DFT results

| compound | space group | functional | magnetization M [μ_B/atom] |
|---|---|---|---|
| rhombohedral Mg2Zr4Pt4Sn5 | R3m, no. 160 | r2SCAN | 0.0 |
| LaPt3Se4 | Pm-3n | r2SCAN | 0.0 |